First-principles data

HISS predicts that a vacancy of Ga next to interstitial F in wurtzite GaN (space group P63mc) (net spin 2 μB at charge 0 and 1 μB at charge -1) (remark: the same atoms are lower as another defect; the spin is unsure) has a mass-weighted displacement ΔQ between charge states 0 and -1 of 1.96 amu^½ Å and a largest atomic displacement between the 0 and -1 charge states of 0.20 Å. r²SCAN predicts that the TaN (1 1 0) surface (space group Fm3̄m, cubic) (15.5 Å slab, relaxed in the 1×1 cell, a cut that shares one atomic plane's atoms between the two sides, with N outermost on one side and Ta on the other, on the side cut with N outermost, for the outermost N atom) (remark: in r2SCAN the structure is unstable, or nearly so, even before it's strained; may depend on the slab's thickness; r2SCAN probably overstates the clean faces' magnetism; the clean faces are a reconstruction, which may need heat to form; the slab may have begun to change phase, so it may depend on the thickness; the slab has begun to turn into another phase) has an atomic displacement along the outward surface normal from the bulk-truncated position of -0.15 Å, a lateral displacement relative to the bulk-terminated position of 0.10 Å, a net Bader charge of -1.26 e and a closest N-Ta contact of 1.878 Å. r2SCAN ΔSCF on r2SCAN+rVV10 geometries predicts that a surface Si atom (bonded to Si and 2 Ge, and to Si of the adsorbate; 0.1 Å below the adsorbate-free surface's top heavy atom) beside the adsorbed product of the step Si-H* + SiCl4 → Si-SiCl3* + HCl on H:Si₀.₅Ge₀.₅(100)-(2×1) with both atoms of every dimer singly H-terminated (adsorbed at a surface density of 0.82 × 10¹⁴ per cm²) (remark: its lab check passed, but had no case like this; one random arrangement of the alloy; the product may have lower forms) has a Si 2p3/2 core ionization energy (relative to the vacuum level of the surface with no adsorbate, calibrated using one experimental peak) of 104.08 eV, a Si 2p3/2 chemical shift referenced to the substrate's own Si 2p3/2 line of 0.13 eV, an initial-state term of ΔEB(Si 2p3/2) relative to the substrate line of 0.03 eV and a final-state term of ΔEB(Si 2p3/2) relative to the substrate peak of 0.10 eV. RPBE//rev-vdW-DF2 gives the reaction Rh(PF3)* → Rh* + PF3* on Al/Rh-terminated RhAl(110) precovered with 7.9 P per nm² (periodic surface cell of 1.01 square nanometres) (remark: the surface itself rearranges; the layer rearranges into a lower form than its reference; the layer has a lower arrangement that the search missed; counts from the reactant's rearranged layer; the top may be too high, as its layer is in a higher form than the reactant's; the search may have missed a lower arrangement of the layer; the barrier may be too low, as DFT didn't follow the whole path) an activation energy from the adsorbed reactant of 1.04 eV. r2SCAN with a full core hole gives an O atom (of a hydroxyl; neighbours In at 2.15 Å (which has 5 O), In at 2.34 Å (6 O), In at 2.52 Å (5 O); H at 0.978 Å; 0.98 Å from the defect) at interstitial H (charge +1; as a hydroxyl; nearest metals In at 2.6 Å, In at 2.7 Å, In at 2.8 Å, In at 2.9 Å and Ga at 3.1 Å) in amorphous multicomponent oxide with In, Ga and Zn cations in a mole ratio of 4:2:3 (1 eV broadening applied, energy calibrant: measured ZnO peak) (remark: such values missed their lab check; a learned potential made the glass) an oxygen K-edge photoabsorption onset (defined by σ reaching 0.25 Mb) of 533.24 eV, an O K-edge absorption centroid position in the 528–548 eV window of 538.99 eV, an O K-edge NEXAFS peak position (1st of 2) of 537.5 eV and an O K-edge XAS peak position (peak 2 of 2) of 547.2 eV. PBEsol ΔSCF on r2SCAN+rVV10 geometries gives an O atom (in C4H13HfN2O; bonded to H and Hf; accepting an H bond from O) of the adsorbed product of the step O-Hf(NMe2)3* + H2O → O-Hf(NMe2)2(OH)* + HNMe2 (earlier: Hf(NMe2)4 binds at O-H and loses NMe2 as HNMe2) on amorphous InGaZnO₄ surface at a coverage of 6.9 OH per nm² (adsorbed at a surface density of 0.86 × 10¹⁴ per cm²) (remark: its lab check passed, but had no case like this; one small patch, and a learned potential made the glass; the surface is metastable, as it has a lower form; the product may have lower forms) an O 1s core ionization energy (relative to the vacuum level of the surface with no adsorbate, calibrated using one experimental peak) of 536.09 eV and an O 1s chemical shift referenced to the substrate's own O 1s line of 1.45 eV. HSE06 at r2SCAN's lattice predicts that the (Li_Ga–Si_Ga) defect complex in beta-Ga₂O₃ (space group C2/m, monoclinic) (q = 0, 4-coordinate Ga site, point group C1) has an average Si–O bond length over 2 bonds to the defect Si of 1.629 Å. RPBE//rev-vdW-DF2 gives AlH3(N(CH3)3) adsorbed on Al-terminated NiAl(100) (remark: the same calculation in rev-vdW-DF2 missed its lab check) an adsorption energy E_ads (negative = bound) of -1.94 eV and a formation energy referenced to solid Al and gas-phase CH₄, NH₃ and H₂ of 1.43 eV. PBEsol (partly with r2SCAN force constants) + T-matrix and Boltzmann transport gives Pt on Ga's site in zinc-blende GaAs (space group F-43m) (charge +1, no free-carrier scattering, 1e20 defects/cm³) (remark: the same calculation in r2SCAN missed its lab check on dopants that give free carriers; the defect's scattering is probably a little low; rough, as its electronic state depends on the k-points; the force constants are rough; sensitive to a small gap between the defect's levels) a lattice thermal conductivity at 300 K with a boundary scattering length of 20 nm of 4.20 W/(m K), a lattice thermal conductivity at 300 K with a boundary scattering length of 100 nm of 6.84 W/(m K) and a lattice thermal conductivity at 300 K with a boundary scattering length of 1000 nm of 9.38 W/(m K). rev-vdW-DF2 predicts that the reaction Si2H6* + Br* → SiH3SiH2* + HBr* on Si-terminated TaSi2(10-12) precovered with 7.9 Br per nm² (1.53 nm² cell) (remark: this method missed its lab check on clean surfaces' barriers; the layer has a lower arrangement that the search missed; the barrier may be too high, as the path starts above the reactants' lowest state; the surface itself rearranges; the layer rearranges into a higher form than its reference, and a lower one may exist; may include a further rebuilding of the surface; the clean surface was searched harder than the layer; it binds differently on the clean surface) has a change in apparent activation energy relative to the clean surface, both measured from the gas phase of 2.85 eV. PBEsol on r2SCAN geometries predicts that B_Zr in a-ZrB₂ (site average) (remark: not checked against measurements; a learned potential made the glass; some hops don't start from their lowest state; sites were chosen for an easy hop of the host's atom) has an activation barrier for a jump into an adjacent vacant Zr site of 0.70 eV. r²SCAN gives an In atom (bonded to 6 O; 3.76 Å from the defect) at an O vacancy (charge +2; the missing O was bonded to 2 In and 2 Zn; nearest metals Zn at 2.4 Å, In at 2.5 Å, Zn at 2.7 Å, In at 2.8 Å and Zn at 2.9 Å) in a-InZnO (In:Zn = 1:1) (remark: not checked against measurements; a learned potential made the glass; without the cell's charged background, about 0.2 eV higher per unit of positive charge; with the core hole its sign may differ) an initial-state chemical shift of the In 1s binding energy from its mean in the defect-free film of -0.03 eV and an initial-state ΔBE(In 1s) vs. the same atom without the defect of 0.20 eV. r²SCAN predicts that an In atom (neighbours O at 2.12, 2.12, 2.15 and 2.29 Å; H at 2.05 Å; nearest metal Zn at 3.21 Å; 2.05 Å from the defect) at an O vacancy with one H 2.2 Å away (charge 0; as H on metal; the missing O was bonded to 2 In and 1 Ga; the metals nearest to the vacant site are Ga at 1.7 Å, In at 2.0 Å, In at 2.4 Å, Ga at 3.4 Å and Zn at 3.5 Å) in amorphous multicomponent oxide with In, Ga and Zn cations in a mole ratio of 3:1:2 (remark: a learned potential made the glass; this form is never the stable one in HSE06) has a Ns↑ − Ns↓ in the atom's PAW sphere of 0.008 electrons, a spin-up minus spin-down p occupancy of the atom's PAW sphere of 0.013 electrons and a l = 2 spin population in the atom's PAW augmentation sphere of 0.007 electrons. r2SCAN on r2SCAN+rVV10 geometries gives the reaction Si-O + H2O → Si-OH + H-O of one molecule with one Si-O bond in TiSi₂O₆ in non-crystalline form (one typical bond, r = 1.61 Å, θ(Si–O–Si) = 134°, nearest neighbors of attacked Si: 4 O, of leaving O: 2 Si) (remark: not checked against measurements; a learned potential made the glass; other bonds change too; the search is unsure in glasses with a metal; counted from a lower form of the glass) an E(pre-reaction complex) − E(empty glass) − E(free molecule) of -0.68 eV. HSE06 (partly with r2SCAN force constants) + T-matrix and Boltzmann transport gives Re_Mg in MgO (space group Fm3̄m, cubic) (charge -1, defect conc. 1E20 cm-3, w/o free-carrier scattering) (remark: the same calculation in r2SCAN missed its lab check on dopants that give free carriers; the defect's scattering is probably a little low) a 200 K lattice thermal conductivity of 44.0 W/(m K), a 400 K lattice thermal conductivity of 26.7 W/(m K) and a 600 K lattice thermal conductivity of 18.5 W/(m K). B3LYP-D4/C-PCM with no outer waters gives [Ir(C₂H₇NO)(H₂O)₄]³⁺ dissolved in water (octahedral, singlet, ligand bound by 1 alcohol OH and 1 amine N, protonated at coordinated alcohol O; ligand, in any protonation state: ethanolamine) a r(Ir–N_amine) of 2.050 Å, a bond length from Ir to the ligand's alcohol OH of 2.058 Å, a shortest Ir–Ow bond distance of 2.065 Å and a longest Ir–OH2 bond length of 2.113 Å.